DFT results

| Compound | System | Method | Remark | C 1s binding energy (referenced to the Fermi level, calibrated to one measured line) [eV] |
|---|---|---|---|---|
| bare (111)-oriented iridium surface | C atom (bonded to H, 2 C and Co, and to Ir of the surface) of intact adsorbed CoCp2, coverage 0.98 per nm² | PBEsol ΔSCF on r²SCAN+rVV10 geometries | its lab check passed, but had no case like this; partly dissociated, with a bond stretched by over 18%; may be in another magnetic state | 284.21 |